formula  system  method  remark  Bader charge of the reacting Ru atom at the transition state [e]  Bader charge of the reacting C atom at the transition state [e]  Bader charge of the reacting H atom at the transition state [e]
bare Ru(0001) surface  reaction Ru(chd)(CO)3 → C9H7O3Ru* + H* (by C-H scission; Ru(chd)(CO)3 = tricarbonyl(1,3-cyclohexadiene)ruthenium) at a full inhibitor layer of (dimethylamino)trimethylsilane (bound by SiMe3(NMe2) → SiC5H14N* + ½ H2; 1.9 per nm²), cell footprint 1.57 nm²  r²SCAN+rVV10  the inhibitors move aside, over an unknown barrier  0.02  -0.23  0.01